DFT results

SeSr$_{4}$Te$_{3}$ (Cmmm), +2.4% axial strain along [100] at fixed cross-section by BLYP+D3 -> calculated direct band gap 2.159 eV
InO$_{7}$ScSi$_{2}$ (Imma), (001) biaxial strain, ε = -3% by HSE06 -> calculated direct band gap 5.312 eV
CaI$_{4}$K$_{2}$ (C2/m), constrained to the CaTl$_{2}$I$_{4}$ lattice by r2SCAN -> calculated direct band gap 4.054 eV
CsRbAgBi (Ama2) by HSE06 -> calculated direct band gap 1.250 eV, modulus of rigidity (Hill average) 5.58 GPa, Young's modulus (Voigt–Reuss–Hill average) 14.71 GPa, total energy with respect to the P21/m structure 5.38 meV/atom, Poisson's ratio from the Hill-averaged bulk and shear moduli 0.317, longitudinal sound speed in the polycrystalline material 2.012 km/s